Calculated properties

crystal  space group  functional  magnetic moment per atom [Bohr magnetons per atom]
Mo2N  I41/amd  PBE+D3  0.0